r2SCAN gives an Au substitutional adjacent to interstitial Li (Au_Si–Li_i) in silicon (Si) (net spin 3 μB at charge +1 and 2 μB at charge 0) (remark: the spin is unsure; a lower electronic state was found; such barriers missed their lab check, and real ones can be far lower) a Marcus barrier for conduction-band electron capture by the +1 charge state of 1.33 eV and an activation barrier for capture of a hole at charge 0, Marcus model of 0.00 eV. r2SCAN gives a Ga atom (bonded to 4 O; 2.93 Å from the defect) at interstitial H (charge +1; as a hydroxyl; nearest metals Ga at 2.5 Å, Ga at 2.6 Å, Ga at 2.7 Å, Zn at 2.9 Å and Ga at 2.9 Å) in non-crystalline Ga-Zn oxide of metal composition Ga:Zn = 2:1 (remark: such values missed their lab check; a learned potential made the glass; includes a lasting rearrangement of the glass) a ⁷¹Ga quadrupolar coupling constant C_Q of 9.6 MHz and an asymmetry parameter η of the electric field gradient tensor of 0.37. r2SCAN+rVV10 predicts that strontium and silicon co-doped zinc blende AlN, 12.5 at.% Sr and 12.5 at.% Si on the cation sublattice (stress-free, one quasi-random Al36Sr6Si6N48 cell) (remark: not checked against measurements) has a lattice constant a of 4.476 angstrom. r2SCAN+rVV10//rev-vdW-DF2 predicts that cleavage of SiH2I2* into SiH2I* and I* on CsCl-structured RuSi(110) with Ru/Si termination and 14.4 preadsorbed Si per nm² (0.97 nm² cell) (remark: the same calculation in rev-vdW-DF2 missed its lab check on clean surfaces' barriers; it binds differently on the clean surface; the clean surface's value is doubtful) has an ETS(covered) − ETS(clean), both relative to the gas phase of 2.12 eV. r2SCAN predicts that one impact of a neutral 25 eV Ar atom on α-Al2O3(0001) covered by 15.3 bridging OH groups per nm² (incident along the normal, aimed at a point 0.1 Å from the highest Al atom, on a line that passes 1.63 Å from H 0.8 Å above the top and 1.67 Å from H 0.8 Å above the top, slab at 0 K, at the moment of the greatest force on the projectile) (remark: not checked against measurements; one trajectory, not a mean) has a PE vs. resting slab + distant projectile of 14.31 eV. r2SCAN-D4/SMD//B3LYP-D4 predicts that Sc–O bond scission in Sc(OH)2(H2O)-OSc(OH)2(H2O), a molecular model of Sc2O3, via acidic hydrolysis with H3O⁺ in water (3 further explicit waters, etchant at 1 mol/L, hydrolysis) (remark: this method missed its lab check; the metal has fewer neighbors than in many solids, so may react far more easily than its film; the metal may hold too few waters; ωB97M-V's barriers on metals are below measured ones; forms with a further bridge, which can be much lower, were left out) has a maximum Gibbs energy rise from the reactants or any minimum to a later transition state at 25 °C of 42.7 kJ/mol and a common logarithm of the transition-state theory (TST) rate per bond per second in 1 molar etchant at 25 °C of 5.3. rev-vdW-DF2 with spin-orbit coupling predicts that a bilayer of GaSe-type Ga2SSe (S-Ga-Ga-Se from the bottom) on H-MoTe2 in AbA CaaC stacking (sites lettered from the bottom, anions in capitals, strained to a common lattice) (remark: not checked against measurements) has an Ev(K) vs. top-surface vacuum level of -4.768 eV, a wavefunction weight on layer 1 from the bottom at the valence band edge Ev of 100 %, a wavefunction weight on layer 2 from the bottom at the valence band edge Ev of 0.00 %, an E_CBM(K) − E_vac (top side) of -3.942 eV, a layer 1 character of the conduction-band minimum (bottom layer = 1) of 100 % and a layer 2 character of the conduction-band minimum (bottom layer = 1) of 0.00 %. r2SCAN predicts that an Rh atom dissolved interstitially in amorphous Zr2Al2O7 (charge +3, mean over cells' lowest sites) (remark: a learned potential made the glass) has a Bader partial charge of rhodium of 1.30 e and a spin moment of the whole cell (N↑ − N↓) of 0.0 μB. r2SCAN molecular dynamics gives the recoil ejection of SiF from the surface of HF-modified α-quartz SiO2(0001) (initially bare, siloxane-bridged, 0.7 HF/nm²) (kick along the outward normal to the group SiF as a whole, which has 3 Si-O bonds to the surface and whose Si lies 1.52 Å below the highest atom, 1.44 nm² cell at 0 K, one trajectory after a recoil of 23.94 eV) a magnetic moment enclosed by the atom-centred spheres of the SiF at a simulation time of 58.77 fs of 0.01 μB, a magnetic moment enclosed by the atom-centred spheres of the SiF at a simulation time of 71.03 fs of 0.15 μB and a magnetic moment enclosed by the atom-centred spheres of the SiF at a simulation time of 84.41 fs of 0.19 μB. ωB97M-V without VV10//ωB97X-D3(BJ) gives gaseous W(CO)4(thf) (name: tetracarbonyl(tetrahydrofuran)tungsten) a μ of 10.42 D. PBEsol gives Zn0.67Mg0.33O:Si with compensating cation vacancies, layered hexagonal with the layers fixed flat, cation-site fractions 2.08% Si and 2.08% vacant (stress-free, one quasi-random Zn30Mg16SiO48 cell) (remark: not checked against measurements) a ΔE relative to wurtzite of 43.0 meV per formula unit. PW6B95-D3(BJ)//ωB97X-D3(BJ) predicts that the gas-phase ligand exchange Ti(CH3)Cl3 + SiH2Cl2 → TiHCl3 + SiHCl2CH3 (remark: not checked against measurements) has a ΔrH(298 K) of 3.6 kJ/mol. r2SCAN on HSE06 geometries predicts that Sn on Ga's site next to a vacancy of Ga in zinc-blende GaAs [F-43m] (charge 0, spin 1, about Cs symmetry) (remark: probably depends on the cell's size) has a total spin population on the As atoms of 1.73 electrons, a total spin population on the Ga atoms of 0.26 electrons and a total spin population on the Sn atoms of 0.01 electrons. RPBE on r2SCAN+rVV10 geometries predicts that a metal-ferroelectric-metal stack of (111)-oriented Pca2_1 HfO2 and Pd(111) electrodes at zero bias (6 cation planes thick, fcc Pd strained to fit the film, abrupt single-domain model, polarization counted from cubic fluorite) (remark: not checked against measurements) has a normal component of the electric field within the film (negative if directed against the polarisation) of -1.1 MV/cm. r2SCAN+rVV10 gives the reaction Si-O + NH3 → Si-NH2 + H-O of one molecule with one Si-O bond in amorphous TiSi2O6 (at one 1.66 Å bond picked for a low transition state, with the attacked Si bonded to 4 O, and the leaving O to 1 Si and 1 Ti at an angle of 142° to the bond, at the transition state) (remark: a learned potential made the glass; other bonds change too; the highest of 2 saddles) a distance between the attacked Si and the leaving O of 2.15 angstrom, a r(Si_attacked–N_molecule) of 1.85 angstrom, a N–H distance (N from the molecule, H the transferred atom) of 1.03 angstrom and a distance of the transferred hydrogen atom from the leaving oxygen atom of 1.99 angstrom. ωB97M-V/SMD//B3LYP-D4 gives the rupture of the Si–N linkage upon HF2⁻ attack on Si(NH2)3–NH2 (a molecular model of silicon nitride) in aqueous media (4 further explicit waters, etchant at 1 mol/L, associative path) (remark: this method missed its lab check) a Gibbs free energy of the reactant complex relative to the separated reactants at 25 °C of 10.0 kJ/mol, a ΔG of TS1 for Si-F bond formation at 25 °C with respect to the separate reactants of 31.5 kJ/mol, a ΔG(INT) vs. separated reactants (adduct, 25 °C) of -25.0 kJ/mol, a G(TS2) − G(separated reactants) for the Si–N bond-breaking step at 25 °C of -1.1 kJ/mol and a product-complex free energy at 25 °C, referenced to the free reactants of -75.7 kJ/mol.